Computed values

nickel monoaluminide (space group Pm-3m), point defect Zn_Ni | DFT-r2SCAN (remark: not checked against measurements) | defect formation energy of dissolved Zn, chemical potentials fixed by bulk Zn and bulk Ni: 1.41 eV
a-SiOCN containing 11 at.% H (Si40O40N18C10H14 cell), one H2O molecule, lowest-energy solute site in one amorphous cell, centred 1.89 Å from the nearest atom of the solute-free host, minimum solute–host separation r(O–H) = 1.82 Å | r²SCAN+rVV10 (remark: not checked against measurements; the glass is a bond-switching model; for the intact gas, which may also react with the glass) | solution energy (relative to the free gas, negative if bound): -0.64 eV | zero-point energy correction to the solution energy: 0.08 eV
Ru atom dissolved interstitially in amorphous Al2SiO5, net charge 0, mean of per-cell minimum-energy sites | r²SCAN+rVV10 on r²SCAN geometries (remark: not checked against measurements; a learned potential made the glass) | formation energy in the Ru-rich limit (bulk Ru reference): 3.63 eV | formation energy with μ_Ru set to the energy of an isolated Ru atom: -3.05 eV
additional Al atom in organosilicate glass (SiCOH) with a 25% fraction of CH2 bridging groups, charge state q = +1, electron chemical potential at midgap, average over the cells' most stable sites | PBEsol on r²SCAN geometries (remark: not checked against measurements; the glass is a bond-switching model) | formation energy in the Al-rich limit (bulk Al reference): 1.10 eV | formation energy with μ_Al set to the energy of an isolated Al atom: -2.70 eV
WN (space group Pm-3m), Zn on N's site, rich limits set by the pure elements or spontaneous vacancies, ignoring other compounds | PBEsol on r²SCAN geometries (remark: not checked against measurements) | heat of solution of bulk zinc at the W-rich limit: 2.33 eV | heat of solution of bulk zinc at the N-rich limit: 3.42 eV
platinum (space group Fm-3m), F bound to a monovacancy, relative to the vacancy-free host, F adjacent to 12 Pt, HF as F source and H2 as by-product | PBEsol on rescaled r²SCAN geometries (remark: not checked against measurements; run without spin, though r2SCAN would give the crystal moments) | solution energy without ZPE correction: 3.41 eV | solution energy E_sol with r²SCAN ZPE: 3.32 eV
amorphous TiO2, one H2 molecule, at one cell's lowest site, centred 2.29 Å from the nearest atom of the undisturbed glass, closest contact H to O 2.23 Å | PBE0-D3(BJ) on r²SCAN+rVV10 geometries (remark: not checked against measurements; a learned potential made the glass) | solution energy (relative to the free gas, negative if bound): 0.10 eV
moly disilicide (space group I4/mmm), point defect Au_Mo, Δμi ≤ 0 and vacancy E_f ≥ 0 as the only bounds on the rich limits, no limits from other compounds | RPBE on r²SCAN geometries (remark: not checked against measurements; may not be converged with the cell's size) | heat of solution of bulk gold at the Mo-rich limit: 3.82 eV | heat of solution of bulk gold at the Si-rich limit: 2.44 eV
low-density amorphous SiO2, one HCl molecule, lowest-energy solute site in one amorphous cell, centred 3.29 Å from the nearest atom of the solute-free host, minimum solute–host separation r(H–O) = 2.01 Å | PBE0-D3(BJ) on r²SCAN+rVV10 geometries (remark: not checked against measurements; the glass is a bond-switching model) | solution energy (relative to the free gas, negative if bound): -0.41 eV
TaSi2 (space group P6222), Mo on Ta's site | PBEsol on r²SCAN geometries (remark: not checked against measurements) | defect formation energy of dissolved Mo, chemical potentials fixed by bulk Mo and bulk Ta: 0.17 eV
tungsten hemicarbide (space group P-31m), point defect Al_i | PBEsol on r²SCAN geometries (remark: not checked against measurements) | Al defect formation energy (reference: elemental bulk Al): 4.63 eV
ruthenium monoaluminide (space group Pm-3m), H bound to the Ru vacancy, H coordinated by 1 Ru, vacancy formation energy included, H referenced to gas-phase H2 and removed Ru to elemental Ru | PBEsol on rescaled r²SCAN geometries (remark: not checked against measurements) | solution energy without ZPE correction: 1.44 eV | solution energy E_sol with r²SCAN ZPE: 1.50 eV
zirconium boride (space group P6/mmm), point defect Al_Zr, Δμi ≤ 0 and vacancy E_f ≥ 0 as the only bounds on the rich limits, no limits from other compounds | optB86b-vdW on r²SCAN geometries (remark: not checked against measurements; may not be converged with the cell's size) | heat of solution of bulk aluminum at the Zr-rich limit: 3.54 eV | heat of solution of bulk aluminum at the B-rich limit: 0.39 eV
titanium trialuminide (space group I4/mmm), point defect Au_Ti | PBEsol on r²SCAN geometries (remark: not checked against measurements) | defect formation energy of dissolved Au, chemical potentials fixed by bulk Au and bulk Ti: 1.47 eV
phosphosilicate glass with one P to eight Si (modelled as Si32P4O74), one N2 molecule, at one cell's lowest site, centred 3.21 Å from the nearest atom of the undisturbed glass, closest contact N to O 3.08 Å | r²SCAN on r²SCAN+rVV10 geometries (remark: not checked against measurements; the glass is a bond-switching model) | solution energy (relative to the free gas, negative if bound): -0.09 eV
molybdenum mononitride (space group Pnma), point defect Ti_Mo | PBEsol on r²SCAN geometries (remark: not checked against measurements; the perfect host can distort, which makes this less sure) | defect formation energy of dissolved Ti, chemical potentials fixed by bulk Ti and bulk Mo: -2.41 eV
elemental rhodium (space group Fm-3m), point defect He_i, ground-state site, source gas: He | RPBE on rescaled r²SCAN geometries (remark: not checked against measurements) | solution energy without ZPE correction: 5.12 eV | solution energy E_sol with r²SCAN ZPE: 5.21 eV
titanium(IV) carbide (space group Fm-3m), point defect Cu_i | RPBE on r²SCAN geometries (remark: not checked against measurements; it pushes an atom of C off its site) | Cu defect formation energy (reference: elemental bulk Cu): 5.29 eV
titanium disilicide (space group Fddd), point defect Ag_i | DFT-r2SCAN (remark: not checked against measurements) | Ag defect formation energy (reference: elemental bulk Ag): 4.23 eV
Ta2AlC (tantalum aluminum carbide) (space group P6_3/mmc), point defect Co_Ta | RPBE on r²SCAN geometries (remark: not checked against measurements) | defect formation energy of dissolved Co, chemical potentials fixed by bulk Co and bulk Ta: 2.05 eV
extra molybdenum atom in fluorosilicate glass (SiOF) with F content of 7%, net charge 0, mean of per-cell minimum-energy sites | r²SCAN+rVV10 on r²SCAN geometries (remark: not checked against measurements; the glass is a bond-switching model; the glass settled further in some cells) | formation energy in the Mo-rich limit (bulk Mo reference): 4.78 eV | formation energy with μ_Mo set to the energy of an isolated Mo atom: -1.21 eV
trinickel aluminide (space group Pm-3m), Cl bound to the Ni vacancy, Cl with 4 Ni and 4 Al neighbors, including Ni vacancy formation, chemical potentials from gaseous Cl2 for Cl and the pure element for Ni | RPBE on rescaled r²SCAN geometries (remark: not checked against measurements; run without spin, though r2SCAN would give the crystal moments) | solution energy without ZPE correction: 2.35 eV | solution energy E_sol with r²SCAN ZPE: 2.38 eV
extra molybdenum atom in organosilicate glass (SiCOH) with one methyl group per three Si, net charge 0, mean of per-cell minimum-energy sites | DD-PBE0 on r²SCAN geometries (remark: not checked against measurements; the glass is a bond-switching model) | formation energy with μ_Mo set to the energy of an isolated Mo atom: -0.30 eV
Cu atom dissolved interstitially in amorphous LaAlO3, charge state q = +1, electron chemical potential at midgap, average over the cells' most stable sites | HSE06 on r²SCAN geometries (remark: not checked against measurements; a learned potential made the glass) | formation energy with μ_Cu set to the energy of an isolated Cu atom: -2.36 eV
methylated silica glass (SiCOH) with equal numbers of methyl groups and Si atoms (simulation cell Si22C22O33H66), one He atom, lowest-energy solute site in one amorphous cell, centred 2.59 Å from the nearest atom of the solute-free host, minimum solute–host separation r(He–H) = 2.67 Å | r²SCAN+rVV10 (remark: not checked against measurements; the glass is a bond-switching model) | solution energy (relative to the free gas, negative if bound): -0.03 eV | zero-point energy correction to the solution energy: 0.02 eV
non-crystalline HfO2, one Ar atom, lowest-energy solute site in one amorphous cell, centred 0.94 Å from the nearest atom of the solute-free host, minimum solute–host separation r(Ar–O) = 2.66 Å | r²SCAN+rVV10 (remark: not checked against measurements; a learned potential made the glass; bonds of the glass change) | solution energy (relative to the free gas, negative if bound): 2.12 eV | zero-point energy correction to the solution energy: 0.03 eV
cobalt monosilicide (space group P2_13), C bound to the Si vacancy, C neighboring 7 Co, incl. Si vacancy formation, μ_C from CH4 with H2 as product, μ_Si from pure Si | RPBE on rescaled r²SCAN geometries (remark: not checked against measurements) | solution energy without ZPE correction: 5.24 eV | solution energy E_sol with r²SCAN ZPE: 4.66 eV
trinickel silicide (space group Pm-3m), H bound to the Si vacancy, H coordinated by 3 Ni, vacancy formation energy included, H referenced to H2 gas and removed Si to elemental Si | r²SCAN+rVV10 on rescaled r²SCAN geometries (remark: not checked against measurements) | solution energy without ZPE correction: 3.34 eV | solution energy E_sol with r²SCAN ZPE: 3.41 eV
hydrogenated amorphous silicon nitride (SiN:H) with 20% H (modelled as Si44N62H26), one triplet O2 molecule, at one cell's lowest site, centred 3.02 Å from the nearest atom of the undisturbed glass, closest contact O to H 2.55 Å | PBE0-D3(BJ) on r²SCAN+rVV10 geometries (remark: not checked against measurements; the glass is a bond-switching model; the search can miss sites where the gas takes an electron or reacts) | solution energy (relative to the free gas, negative if bound): -0.28 eV
W (space group Im-3m), interstitial N, most stable site, N next to 6 W, N taken from N2 gas | DFT-r2SCAN (remark: this method missed its lab check on heats of solution) | solution energy without ZPE correction: 1.50 eV | zero-point-corrected energy of solution ΔE_sol: 1.53 eV
niobium subnitride (space group P-31m), point defect Cu_Nb, Δμi ≤ 0 and vacancy E_f ≥ 0 as the only bounds on the rich limits, no limits from other compounds | optB86b-vdW on r²SCAN geometries (remark: not checked against measurements) | heat of solution of bulk copper at the Nb-rich limit: 2.62 eV | heat of solution of bulk copper at the N-rich limit: 1.05 eV
Ru atom dissolved interstitially in amorphous NbN, geometry-optimized from the largest cavities, site average | DFT-r2SCAN (remark: not checked against measurements; a learned potential made the glass; the glass settled further at some sites) | formation energy in the Ru-rich limit (bulk Ru reference): 0.50 eV